DFT results

Task: estimate the r2SCAN+U result for MgFeF6 (space group C2) (element: Li).
Answer: average Li intercalation voltage 6.67 V and interstitial lithium storage capacity 133 mAh/g